Computed values

zirconium nickel silicide (ZrNi2Si2) (I4/mmm, tetragonal), -0.75% isotropic strain within the (110) plane by hybrid DFT (HSE06) → lowest optical phonon at the zone centre (negative if imaginary) 171.8 cm⁻¹
SnSbSe3 (R-3) by rVV10 → lowest optical phonon at the zone centre (negative if imaginary) 29.93 cm⁻¹
NbFe4 intermetallic (I4/mmm, tetragonal) by PET-OMat-S (machine-learned potential) → lowest optical phonon at the zone centre (negative if imaginary) 132.1 cm⁻¹
Zr2PdAl3 (R-3m), +3% uniaxial strain along [1-100] by DFT (PBEsol) → lowest optical phonon at the zone centre (negative if imaginary) 108.1 cm⁻¹
Sn3GeO8 (C2/m, monoclinic) by DFT (PBEsol) → lowest optical phonon at the zone centre (negative if imaginary) 115.2 cm⁻¹, mean lattice thermal conductivity at 300 K 22.25 W/(m K), mean lattice thermal conductivity at 300 K with a single isotope of each element 23.02 W/(m K)
Be2Pb2P3Sb (C2, monoclinic), same cell size and shape as Be2Sn2P3Sb by DFT (r2SCAN) → lowest optical phonon at the zone centre (negative if imaginary) 61.01 cm⁻¹
Al6PAs4Sb (P3m1, trigonal), same cell size and shape as Ga6PAs4Sb by DFT (PBEsol) → lowest optical phonon at the zone centre (negative if imaginary) 37.55 cm⁻¹
indium aluminum gallium telluride (In2AlGaTe4) (C2, monoclinic) by vdW-DF2 → lowest optical phonon at the zone centre (negative if imaginary) 15.26 cm⁻¹
InMoO4F (C2/m, monoclinic), -1.5% uniaxial strain parallel to [001] by DFT (PBEsol) → lowest optical phonon at the zone centre (negative if imaginary) 22.72 cm⁻¹, mean electronic relative permittivity 3.050, long-wavelength refractive index (mean over directions) 1.746
hafnium sulfide (HfS2) (Pca21, orthorhombic) by DFT (PBEsol) → lowest optical phonon at the zone centre (negative if imaginary) 68.05 cm⁻¹
TiIrHgAl intermetallic (F-43m, cubic) by PET-MAD-S 1.6 (machine-learned potential) → lowest optical phonon at the zone centre (negative if imaginary) 66.80 cm⁻¹
GaAl2PAs2 (I-4m2, tetragonal) by GFN1-xTB (tight binding) → lowest optical phonon at the zone centre (negative if imaginary) 63.79 cm⁻¹